First-principles data

1. Mo7Ti (Im-3m): r2SCAN V/N 15.6 Å³ per atom